Computed values

crystal, symmetry, system, measured, functional, remark, ΔHf [eV atom⁻¹]
W2Mo, P-3m1, -, -, PET-OMAD-S (machine-learned potential), -, 0.00
ordered ZnHf0.25Zr0.75O3, R3, -, -, SevenNet-l3i5 (machine-learned potential), -, -2.53
SrRuO3, I4/mcm, -, -, MACE-MPA-0 (machine-learned potential), -, -1.92
InWO3, Pm-3m, -, -, RPBE, doubtful: it includes the strain energy of another functional's geometry, -1.35
Li2NbBiO6, R-3, -, -, MACE-MPA-0 (machine-learned potential), -, -1.97
TaWMo2Si8, Pmmm, -, -, optB88-vdW, -, -0.22
ordered In0.2Ga0.6Al0.2P0.2As0.8, Cm, -, -, GGA-PBEsol, -, -0.32
Heusler ScCu2In, Fm-3m, -, -, GGA-PBEsol, -, -0.36
Ba2ZnAsBi, Ima2, -, -, GGA-PBEsol, -, -0.88
AgInI4, P2/m, "two-dimensional crystal, 1L", -, PET-OMAD-S+D3(BJ) (machine-learned potential), -, -0.57
LiAuI4, P21/c, -, -, MACE-MPA-0+D3(BJ) (machine-learned potential), -, -0.75
ordered CdTe0.25S0.75, Pm-3m, -, -, PET-OMat-S (machine-learned potential), -, -0.38
HfTa2MoW2C6, Pm, -, -, PET-OMat-S (machine-learned potential), -, -0.30
Hf2Zr2S5Se3, Cm, -, -, r²SCAN, doubtful: it includes the strain energy of another functional's geometry, -1.71
ordered In0.5Al0.5N, P3m1, -, -, GGA-PBE, doubtful: it includes the strain energy of another functional's geometry, -0.53
Ga5AlP6, Cm, -, -, SevenNet-l3i5 (machine-learned potential), -, -0.45
ordered Hf0.125Zr0.125Ti0.75N, Amm2, -, -, GGA-PBEsol, doubtful: it includes the strain energy of another functional's geometry, -1.92
NiAs-type AuSn, -, -, "formation enthalpy = -30.5 kJ/mol (hexagonal, 298 K)", PET-MAD-S 1.6 (machine-learned potential), -, -0.12
FeCoB2, Pmn21, -, -, LDA, doubtful: it includes the strain energy of another functional's geometry, -0.52
MnFe2Ni3, Pmmm, -, -, PET-OMat-S (machine-learned potential), -, -0.04
Sr3InN3, P63/m, -, -, PBE+D3(BJ), doubtful: it includes the strain energy of another functional's geometry, -0.52
V2N, I41/amd, -, V2N (P-31m): formation enthalpy = -264.5 kJ/mol (298 K), PET-OMat-S (machine-learned potential), -, -0.89
SnHfO3, R-3, -, -, GGA-PBEsol, doubtful: it includes the strain energy of another functional's geometry, -2.65
Au4In4Sn3Sb, Pm, -, -, MACE-MPA-0 (machine-learned potential), -, -0.18
Fe2Co2PdPtMnNi, R3m, -, -, GGA-PBE, -, 0.06
ordered GeTe0.25S0.75, R3m, -, -, GGA-PBE, -, -0.17
ordered In0.6Ga0.4P0.8As0.2, Imm2, -, -, PET-OMAD-S+D3(BJ) (machine-learned potential), -, -0.21
Ta2O5, Pbam, -, "Ta2O5 (β): formation enthalpy = -489 kcal/mol (powder, 298.15 K, combustion bomb calorimetry)", r²SCAN, -, -3.00
InGaO3, R32, -, -, PBEsol+D3(BJ), -, -1.81
SnBiSbTe4, R3m, -, -, optB88-vdW, doubtful: it includes the strain energy of another functional's geometry, -0.22
TaNbCN, Pm, -, -, GGA-PBEsol, -, -0.83
zinc-blende InSb, F-43m, -, formation enthalpy = -31.13 kJ/mol (298 K), AM05, doubtful: it includes the strain energy of another functional's geometry, -0.09